DFT results

At the r²SCAN level, Y₄SiAsS₂ (#10) shows a reflectance (450 nm) of 30 %, a reflectance (550 nm) of 31 %, a reflectance (633 nm) of 32 % and a reflectance (650 nm) of 32 %. At the r²SCAN+rVV10 shifted to the HSE06 gap level, BaGaAlS4 (P4/nbm) shows an onset of direct absorption at 1 per μm of 4.46 eV, a calculated onset above band gap of 0.64 eV, an onset of direct absorption at 10 per μm of 4.82 eV, a direct absorption at 589 nm of 0.00 per μm and an efficiency of an ideal solar cell 0.5 μm thick by direct absorption of 0.0 %.